Computed values

Q: What does r2SCAN meta-GGA give for substitutional Te at the Σ9 (221)[1$\bar{1}$0] symmetric tilt grain boundary of fcc Cu (one tellurium atom for every 0.39 nm² of grain boundary, elongated normal to it at 0 K with transverse dimensions constrained, 80-site bicrystal of least width 5.1 Å, boundaries separated by 12 Å, strain based on the clean bicrystal's length, positive values tensile)?
A: The tensile stress at 0% strain is -6.5 GPa, the tensile stress at 3% strain is 0.0 GPa, the tensile stress at 6% strain is 5.1 GPa and the tensile stress at 9% strain is 8.8 GPa.

Task: estimate the HSE06 on r²SCAN geometries result for a Zn atom (bonded to 4 O; 3.23 Å from the defect) at interstitial H (charge +1; as a hydroxyl; nearest metals Ga at 2.4 Å, Zn at 2.6 Å, Zn at 2.9 Å, Ga at 3.2 Å and Zn at 3.2 Å) in amorphous ternary oxide containing gallium and zinc in a mole ratio of 1 to 1 (remark: such values missed their lab check; a learned potential made the glass; includes a lasting rearrangement of the glass).
Answer: ⁶⁷Zn NMR quadrupolar coupling parameter C_Q -27.4 MHz

Q: What does LAK on r²SCAN geometries give for a Ga atom (bonded to 4 O at 1.81 to 1.94 Å) (the lower in coupling of 2 such) in amorphous ternary oxide containing gallium and zinc in a mole ratio of 2 to 1 (defect-free, melt-quenched sample 7) (remark: such values missed their lab check; a learned potential made the glass)?
A: The gallium-71 quadrupolar coupling C_Q is 18.4 MHz.

Task: estimate the RPBE ΔSCF on r²SCAN+rVV10 geometries result for a surface Ni atom (bonded to 5 Si, and to I of the adsorbate; level with the adsorbate-free surface's top heavy atom) beside intact adsorbed SiI4 on clean NiSi(010) (Pnma setting, b the shortest axis) (adsorbate coverage of 0.89 per nm²) (remark: its lab check passed, but had no case like this; the thin slab distorts; the surface is metastable, as it has a lower form; partly dissociated, with a bond stretched by over 18%; at best metastable, as a reacted form is lower).
Answer: ΔBE(Ni 2p3/2) vs. the substrate peak -0.91 eV

Task: estimate the r²SCAN+rVV10//rev-vdW-DF2 result for CHOH* on Rh(211) at an EtCp precoverage of 1.7 nm⁻² (slab cell with a surface area of 1.78 nm²) (remark: the same calculation in rev-vdW-DF2 missed its lab check on clean surfaces; the slab's lower magnetic state isn't used).
Answer: ΔE$_{f}$ (vs. CH$_{4}$(g), H$_{2}$O(g), H$_{2}$(g)) 0.74 eV

Q: What does r²SCAN+rVV10 give for single Zr atom on freestanding GaSe monolayer with one Se vacancy in the top Se layer (adsorbed from above)?
A: The q$_{Bader}$(Zr) is 1.31 e, the Hirshfeld moment on Zr is 0.00 μ_B, the N↑ − N↓ is 0.0 μ_B, the distance of closest approach between Zr and Ga atoms is 2.62 angstrom and the distance of closest approach between Zr and Se atoms is 2.77 angstrom.

Task: estimate the r²SCAN ΔSCF result for the nearest metal to an H on metal at an O vacancy holding one H (charge -1; with two electrons trapped on metals) in In-Ga-Zn oxide (amorphous, 4:2:3 metal atomic ratio) (remark: not checked against measurements; a learned potential made the glass; most sites may ionize in a larger cell; some sites include a lasting rearrangement of the glass; most sites are probably less stable than at charge +1).
Answer: site-to-site variation (1σ) in the In 3d core-level shift across the 6 sites where the atom in question is In 0.28 eV

Q: What does r²SCAN+rVV10 give for the etch step (*Ge)(*GeH)2GeF + H2O(g) → (*GeH)2GeF(OH) + *GeH (H2O breaking the Ge-Ge back bond) on Ge(110), with one H on each top Ge atom (1.36 nm² cell) (remark: this method missed its lab check on barriers)?
A: The forward barrier from the adsorbed state is 1.41 eV, the E(TS) − E(separated reactants) is 1.10 eV and the energy barrier for the reverse reaction is 0.82 eV.

Q: What does r2SCAN meta-GGA give for a Zn atom (neighbours O at 1.87, 1.88 and 1.96 Å; nearest metal Zn at 2.86 Å; 2.35 Å from the defect) at an O vacancy (charge +2; the missing O was bonded to 1 Ga and 2 Zn; nearest metals Zn at 2.1 Å, Zn at 2.3 Å, Ga at 2.9 Å, Zn at 3.1 Å and Zn at 3.2 Å) in In-Ga-Zn oxide (amorphous, 1:1:4 metal atomic ratio) (remark: not checked against measurements; a learned potential made the glass; without the cell's charged background, about 0.2 eV higher per unit of positive charge; with the core hole its sign may differ)?
A: The initial-state Zn 1s binding energy relative to the average for zinc in the defect-free film is 0.80 eV and the ΔE$_{B}$(Zn 1s, initial state) with respect to the same site in the defect-free cell is 0.67 eV.

Q: What does HSE06 hybrid DFT give for Al on Mg's site next to Ti on Mg's site in MgO [Fm-3m] (charge +1, spin 1, about C2v symmetry, nucleus: Al with 6 O at 1.95 to 1.97 Å, part of the defect, 3.0 Å from the atom with the most spin) (remark: the isotropic part lacks core polarization)?
A: The smallest-magnitude principal value of the ²⁷Al hyperfine tensor is 10.4 MHz, the intermediate-magnitude principal component of A(²⁷Al) is 10.5 MHz and the aluminum-27 A-tensor principal value with the largest magnitude is 12.4 MHz.

Task: estimate the GGA-PBEsol result for the band of the Si-O stretch of O bonded to Hf and Si (mixed with the Hf-O stretch of O bonded to Hf and Si; one mode per cell) at the reacting site before the step Hf-O-H* + SiH(NMe2)3 → Hf-O-SiH(NMe2)2* + HNMe2 (earlier: HfCl4 binds at O-H and loses Cl as HCl, then H2O replaces the grafted group's Cl with OH, releasing HCl (three times)) on low-cristobalite SiO$_{2}$(101) (single-silanol coverage: 4.9 nm⁻²) (1.6 nm² per periodic cell).
Answer: mean internuclear distance r of the bonds taking part in the stretch 1.619 angstrom

Task: estimate the PBEsol ΔSCF on HSE06 geometries result for a Ge atom (bonded to 3 Si at 2.39 to 2.59 Å and 1 Ge at 2.51 Å; 2.1 Å from the defect's centre; 2.1 Å into the Si0.5Ge0.5 from the interface) at a Ge vacancy (charge -2; 0.7 Å into the Si0.5Ge0.5 from the interface) in a stack of heteroepitaxial Si$_{0.5}$Ge$_{0.5}$ on Si(001) constrained to the substrate's in-plane lattice constant (remark: atoms' shifts narrowly missed their lab check; one small model of the interface).
Answer: shift in the germanium 2p core-electron binding energy from its mean inside the pristine Si$_{0.5}$Ge$_{0.5}$ -0.69 eV, initial-state Ge 2p CLS vs. the mean line of the defect-free Si$_{0.5}$Ge$_{0.5}$ interior -0.60 eV and final-state shift ΔE$_{fin}$(Ge 2p) relative to the defect-free Si$_{0.5}$Ge$_{0.5}$ interior mean -0.09 eV

Task: estimate the RPBE//r²SCAN+rVV10 result for the ligand transfer F* + Hacac → acac* + HF, which hands acac to a top Sr atom (originally bonded to 7 F) on SrF2(111) (1.29 nm² cell) (remark: r2SCAN+rVV10 missed its lab check on barriers; a lower path may exist; the saddle may be that of another motion).
Answer: activation energy E$_{a}$, referenced to the adsorbed state 0.97 eV, energy of the transition state relative to the isolated reactants 1.08 eV, barrier for the reverse step, starting from the adsorbed products 0.09 eV and overall activation barrier including product desorption (maximum energy increase from any state to a subsequent one) 1.18 eV

Q: What does harmonic transition-state theory on optB88-vdW//rev-vdW-DF2 give for *Al(CH$_{3}$)Cl$_{2}$ → *Al(CH$_{3}$)Cl + *Cl over Co(0001) (remark: the same calculation in rev-vdW-DF2 missed its lab check on barriers; further bonds break past the saddle)?
A: The log10 of the reaction probability per gas-surface collision at 300 °C is 0.0.

Task: estimate the G₀W₀@r²SCAN + r²SCAN+rVV10 relaxation energies result for interstitial B in zinc-blende CdTe [F-43m] (remark: a lower state may be missing; spin-orbit coupling matters here, and is left out; not converged with the cell's size; not checked against measurements).
Answer: ε(+3/+1) − E$_{v}$ 0.50 eV

Task: estimate the PBEsol on HSE06 geometries result for Ti on Hf's site next to Zr on Hf's site in monoclinic HfO2 [P21/c] (charge +1, spin 1/2, about C1 symmetry, nucleus: O with 3 Hf at 2.03 to 2.19 Å, 2.76 Å from the atom with the most spin).
Answer: isotropic ¹⁷O hyperfine constant A$_{iso}$ -4.66 MHz, electron–nuclear dipolar coupling constant T for ¹⁷O (A∥ = A$_{iso}$ + 2T) -9.57 MHz and spin density integrated over the atom's Voronoi cell 0.061 electrons

Task: estimate the r²SCAN+rVV10 result for one Sr atom on free-standing monolayer 1T-PtS2 with one S vacancy in the upper face (where it lands from above, in a periodic sheet of 47 atoms).
Answer: E$_{HOMO}$ vs. vacuum level on the side with the atom -4.83 eV and energy of the lowest unoccupied state referenced to the atom-side vacuum level -4.16 eV

Task: estimate the detailed balance with unit sticking on r²SCAN+rVV10//rev-vdW-DF2 result for AlHCl$_{2}$ on the Al/Ru-terminated (110) surface of RuAl (remark: the same calculation in rev-vdW-DF2 missed its lab check on binding energies; some starts fell apart, so it may be short-lived; the slab's lower magnetic state isn't used).
Answer: common logarithm of the desorption rate coefficient k$_{des}$ in s⁻¹ at 200 °C -17.8, common logarithm of the desorption rate coefficient k$_{des}$ in s⁻¹ at 300 °C -11.9 and common logarithm of the desorption rate coefficient k$_{des}$ in s⁻¹ at 400 °C -7.7

Task: estimate the HSE06//r²SCAN+rVV10 result for the removal of one surface atom as GaCl3(g) on GaN(0001) after 3.8 HCl per nm² adsorb on a surface having three Ga–OH and one Ga–H$_{2}$O per four top-layer Ga atoms (1.05 nm² slab cell) (remark: not checked against measurements; a rebuilt layer, which a real surface needn't reach; an upper bound; the polar slab has an unscreened field; the starting surface has a lower form).
Answer: minimum removal energy over the sites sampled, any ligands coming from the surface 3.80 eV

Task: estimate the harmonic transition-state theory on rev-vdW-DF2 result for the formation of NH$_{2}$* and OH* from NH$_{3}$* and O* on the silicon-terminated HfSi(210) surface (indexed with b < c < a) (remark: this method missed its lab check on barriers).
Answer: log10 of the site-normalized forward rate constant in s⁻¹ at unit coverages, 200 °C -1.1, log10 of the site-normalized forward rate constant in s⁻¹ at unit coverages, 300 °C 1.2, log10 of the site-normalized forward rate constant in s⁻¹ at unit coverages, 400 °C 2.8 and log10 of the reverse rate constant in s⁻¹ at 300 °C, per site at unit coverages 9.0

Q: What does PBE0-D3(BJ)//ωB97X-D3(BJ) give for the reaction of Ti(NH$_{2}$)$_{2}$Cl$_{2}$ with NH$_{3}$ to form Ti(NH$_{2}$)$_{3}$Cl and HCl in the gas phase (remark: the same calculation in ωB97M-V missed its lab check on transition metals' reaction enthalpies)?
A: The heat of reaction ΔH at 298 K is 81.0 kJ/mol.

Task: estimate the r²SCAN+rVV10 result for initially bare β-Si3N4(10-10), after adsorbing 2.3 HBr per nm² (1.32 nm² cell) (remark: a rebuilt layer, which a real surface needn't reach).
Answer: highest occupied state of the slab's upper half relative to the vacuum level -5.60 eV and LUMO level of the upper half of the slab relative to vacuum -2.64 eV

Task: estimate the RPBE on rescaled rev-vdW-DF2 geometries result for a subsurface F interstitial in Ti$_{5}$Si$_{3}$(0001) (Si/Ti termination) (areal fluorine concentration 2.1 nm⁻², lowest-energy configuration with the atom 2.15–4.3 Å below the surface) (remark: the same calculation in rev-vdW-DF2 missed its lab check on pure metals).
Answer: F absorption energy relative to gas-phase HF − ½ H$_{2}$ (negative = exothermic) -0.79 eV

Q: What does optB86b-vdW on r²SCAN geometries give for Ca diffusion via vacancies in Pd$_{2}$Si [P$\bar{6}$2m] (substituting for Pd, as a complex with a vacant Pd site) (remark: not checked against measurements; the host rearranges differently round the pair and the lone vacancy)?
A: The solute–vacancy binding energy (positive = attractive) is 0.14 eV.